DFT results

formula, space group, case, theory, surface energy γ [J/m²]
(111) PPd₂ surface, Fm3̄m, 19.6 Å slab, r2SCAN+D3(BJ)-ATM, 1.05
(112̄0) ordered Hg₀.₇₅Zn₀.₂₅Se₀.₅Te₀.₅ surface, R3m, 4.4 Å slab, r²SCAN, 0.11